Simulation summary

| compound | system | method | remark | result |
|---|---|---|---|---|
| bare (0001) face of ruthenium | methoxo(methyl)bis(methylcyclopentadienyl)hafnium adsorbed, 1.01 nm² cell, gas at 10 Pa | transition-state theory on optB88-vdW//r²SCAN+rVV10 | not checked against measurements; crowded by its periodic images; the adsorbed molecule has a nearly broken bond | common logarithm of the fraction of sites occupied by the intact molecule at equilibrium at 250 °C, disregarding reactions -0.3 |
| α-cristobalite SiO2(101) with 4.9 OCH3 per nm² | MoCl5 adsorbed, 1.63 nm² cell | transition-state theory on HSE06-D3(BJ)//r²SCAN+rVV10 | not checked against measurements | Arrhenius desorption activation energy of the intact molecule at 250 °C 0.71 eV; log10[k_des,mol (s⁻¹)] at 150 °C 9.2; log10[k_des,mol (s⁻¹)] at 250 °C 10.8; log10[k_des,mol (s⁻¹)] at 350 °C 11.9; log10[k_des,mol (s⁻¹)] at 450 °C 12.7 |
| AlN(0001), with NH2 on three in four of the top Al atoms and NH3 on the rest | reaction N-H* + MoOCl4 → N-MoOCl3* + HCl, 1.00 nm² cell | optB88-vdW//r²SCAN+rVV10 | not checked against measurements; the polar slab has an unscreened field | overall reaction energy, separated reactants to separated products (annealed surface) -0.95 eV |
| bare (110) face of tungsten | reaction MoF6 → MoF5* + F* at a full inhibitor layer of butanal (bound by butanal → C4H7O* + ½ H2; 4.0 per nm²), 1.48 nm² cell | r²SCAN+rVV10 | not checked against measurements; from a constrained structure, not a true saddle; the adsorbed precursor is ionized, so this holds only at about one per cell; the top may be a constrained point on the way into the layer | E_a from the adsorbed state 0.22 eV |
| 4H-SiC(0001), with one OH on each top Si atom | reaction Mo(PhEt)2 → Mo(PhEt)* + PhEt (Mo(PhEt)2 = bis(ethylbenzene)molybdenum), 0.98 nm² cell, gas at 10 Pa | transition-state theory on rev-vdW-DF2//r²SCAN+rVV10 | this method missed its lab check on sticking probabilities; a lower path may exist; an electron probably moves on adsorption; crowded by its periodic images; on the hexagonally stacked one of this polytype's two terraces; the path was followed in a higher electronic state; the saddle covers only part of the step; the saddle may be that of another motion | Arrhenius activation energy for reaction from the adsorbed state (250 °C) 2.36 eV; common logarithm of the forward reaction rate coefficient (per second, from the adsorbed state) at 250 °C -9.4 |
| bare TiN(100) surface | reaction Ru(tmm)(CO)3 → Ru(tmm)(CO)2* + CO* (Ru(tmm)(CO)3 = tricarbonyl(trimethylenemethane)ruthenium) at a full inhibitor layer of benzaldehyde (bound by benzaldehyde → benzaldehyde*; 2.2 per nm²), less one molecule per cell,, 1.78 nm² cell | r²SCAN+rVV10 | not checked against measurements; a higher saddle may lie on the way; from a constrained structure, not a true saddle | ΔE_TS (vs. separated reactants) -0.34 eV; E_a from the adsorbed state 0.70 eV; shift of the transition-state energy by the inhibitor, inhibited less uninhibited surface, each at its best site 0.43 eV |
| dimerized (100) face of Si₀.₅Ge₀.₅ (2×1 reconstruction, every dimer atom singly Cl-terminated) | SiCl4 adsorbed, 1.22 nm² cell | rev-vdW-DF2//r²SCAN+rVV10 | not checked against measurements; one random arrangement of the alloy | molecular adsorption energy (negative if bound) -0.26 eV |
| Cl/Si(100)-(2×1) at one Cl per dimer atom | reaction Cl* + MoOCl4 → MoOCl5* (bound by one of its O in the place of that Cl), 1.18 nm² cell, gas at 10 Pa | transition-state theory on r²SCAN+rVV10 | this method missed its lab check on sticking probabilities; with estimated vibrations | base-10 logarithm of the Arrhenius A factor for reaction from the adsorbed precursor state in s⁻¹ at 250 °C 11.7; common logarithm of the forward reaction rate coefficient (per second, from the adsorbed state) at 250 °C 1.7 |
| amorphous Si3N4 with 4.3 NH2 and 4.3 NH per nm², carrying the product of N-H* + CoCp2 → N-Co(C5H5)* + CpH | reaction Co(C5H5)* + H2 → CoH(C5H5)* + H* (with that H on an atom that held the fragment), 1.16 nm² cell | ωB97M-V//r²SCAN+rVV10 | not checked against measurements; its edge-sharing tetrahedra may be unusually reactive; one patch of a glass that a learned potential made; the precursor's own reaction is doubtful; the reference surface relaxed to a lower form; the slab has a lower form | ΔE_TS (vs. separated reactants) 0.46 eV; energy of the adsorbed products relative to the separated reactants, with surface annealing -0.74 eV |
| native oxide of tungsten, modeled as amorphous WO₃ with 4.1 OH per nm² | HfCl4 adsorbed on a full inhibitor layer of butylphosphonic acid (bound by BuPO3H2 + OH* → PC4H10O3* + H2O; 1.4 per nm²), 1.46 nm² cell | transition-state theory on ωB97M-V//r²SCAN+rVV10 | not checked against measurements; one patch of a glass that a learned potential made; the adsorbed precursor has a lower state, perhaps behind a barrier; with estimated vibrations | Arrhenius desorption activation energy of the intact molecule at 250 °C 1.18 eV; log10[k_des,mol (s⁻¹)] at 150 °C 3.3; log10[k_des,mol (s⁻¹)] at 250 °C 6.0; log10[k_des,mol (s⁻¹)] at 350 °C 7.9 |
| amorphous MoO₃ surface bearing 4.1 OH groups per square nanometer, a model of the native oxide on Mo metal | reaction O-H* + Hf(MeCp)2Me2 → O-Hf(MeCp)2Me* + CH4 (Hf(MeCp)2Me2 = dimethylbis(methylcyclopentadienyl)hafnium), 1.46 nm² cell, gas at 10 Pa | transition-state theory on rev-vdW-DF2//r²SCAN+rVV10 | this method missed its lab check on sticking probabilities; from a constrained structure, not a true saddle; one patch of a glass that a learned potential made; with estimated vibrations | log10(r_net / s⁻¹) per site at 150 °C, competing reactions neglected 2.7; log10(r_net / s⁻¹) per site at 250 °C, competing reactions neglected 1.9; log10(r_net / s⁻¹) per site at 350 °C, competing reactions neglected 1.3; log10(r_net / s⁻¹) per site at 450 °C, competing reactions neglected 0.9 |
| amorphous HfO₂ surface bearing 6.7 OH groups per nm² | reaction O-H* + HfCl4 → O-HfCl3* + HCl at a full inhibitor layer of trichloro(propyl)silane (bound by Si(nPr)Cl3 + H* → SiC3H7Cl2* + HCl; 2.5 per nm²), 1.19 nm² cell, gas at 10 Pa | transition-state theory on r²SCAN+rVV10 | not checked against measurements; from a constrained structure, not a true saddle; one patch of a glass that a learned potential made; the true top may be higher; with estimated vibrations | base-10 logarithm of the Arrhenius A factor for reaction from the adsorbed precursor state in s⁻¹ at 250 °C 13.1 |
| hydroxylated monoclinic ZrO2(-111), with 4.5 bridging OH per nm², carrying the product of O-H* + Mo(MeCp)(CO)2(NO) → O-Mo(CO)2(NO)* + MeCpH | H2 adsorbed, 1.33 nm² cell, gas at 10 Pa | transition-state theory on ωB97M-V//r²SCAN+rVV10 | not checked against measurements; the reference surface relaxed to a lower form | common logarithm of the fraction of sites occupied by the intact molecule at equilibrium at 250 °C, disregarding reactions -6.9 |
| bare (111) face of copper | reaction [C5HF6O2]* + HfCl4 → Cl* + [C5HF6O2]HfCl3* at a full inhibitor layer of hexafluoroacetylacetone (enol) (bound by Hhfac → C5HO2F6* + ½ H2; 2.7 per nm²), 1.48 nm² cell, gas at 10 Pa | transition-state theory on r²SCAN+rVV10 | not checked against measurements; a higher saddle may lie on the way; from a constrained structure, not a true saddle; the top may be a constrained point on the way into the layer; with estimated vibrations | base-10 logarithm of the Arrhenius A factor for reaction from the adsorbed precursor state in s⁻¹ at 250 °C 12.7; common logarithm of the forward reaction rate coefficient (per second, from the adsorbed state) at 250 °C 7.1; log10 of the reactive sticking probability at 250 °C -6.2 |
| amorphous Al₂O₃ surface bearing 7.2 OH groups per nm² | reaction O-H* + MoO2(acac)2 → O-MoO2(acac)* + Hacac (MoO2(acac)2 = bis(acetylacetonato)dioxomolybdenum) at a full inhibitor layer of bis(dimethylamino)dimethylsilane (bound by SiMe2(NMe2)2 + H* → SiC4H12N* + C2H7N; 1.8 per nm²), 1.11 nm² cell | r²SCAN+rVV10 | not checked against measurements; a higher saddle may lie on the way; an unconfirmed saddle; one patch of a glass that a learned potential made; the slab has a lower form | ΔE_TS (vs. separated reactants) 0.02 eV |
| bare cubic TaN(100), distorted | reaction [C5H14NSi]* + HfCl4 → Cl* + [C5H14NSi]HfCl3* at a full inhibitor layer of (dimethylamino)trimethylsilane (bound by SiMe3(NMe2) → SiC5H14N* + ½ H2; 1.9 per nm²), 1.54 nm² cell, gas at 10 Pa | transition-state theory on optB88-vdW//r²SCAN+rVV10 | not checked against measurements; an upper limit; from a constrained structure, not a true saddle; its electronic state is in doubt; other bonds change too; the ideal slab's distortion is peculiar to this cell; the true top may be higher; with estimated vibrations | Arrhenius activation energy for reaction from the adsorbed state (250 °C) 4.03 eV; common logarithm of the forward reaction rate coefficient (per second, from the adsorbed state) at 250 °C -25.7; log10 of the reactive sticking probability at 250 °C -20.9 |